Calculated properties

tetragonal ReTl3ClF6 (space group P4/mbm, tetragonal) by r2SCAN shifted to the HSE06 gap → onset of direct absorption at 1 per μm 4.27 eV, calculated onset above band gap 0.75 eV, onset of direct absorption at 10 per μm 5.71 eV, direct absorption at 589 nm 0.00 per μm, efficiency of an ideal solar cell 0.5 μm thick by direct absorption 0.1 %
monoclinic GaNaS3 (space group P21, monoclinic) by r2SCAN shifted to the HSE06 gap → onset of direct absorption at 1 per μm 3.29 eV, calculated onset above band gap 0.34 eV, onset of direct absorption at 10 per μm 3.53 eV, direct absorption at 589 nm 0.00 per μm, efficiency of an ideal solar cell 0.5 μm thick by direct absorption 2.0 %
K2Mn3(HPO3)4 (space group R-3m) by r2SCAN+U shifted to the HSE06 gap → onset of direct absorption at 1 per μm 6.20 eV, calculated onset above band gap 0.35 eV, onset of direct absorption at 10 per μm 7.19 eV, direct absorption at 589 nm 0.00 per μm, efficiency of an ideal solar cell 0.5 μm thick by direct absorption 0.0 %
Ru4H3BC12O12 (space group Cm) by r2SCAN+rVV10 shifted to the HSE06 gap → onset of direct absorption at 1 per μm 3.58 eV, calculated onset above band gap 0.02 eV, onset of direct absorption at 10 per μm 3.58 eV, direct absorption at 589 nm 0.00 per μm, efficiency of an ideal solar cell 0.5 μm thick by direct absorption 0.8 %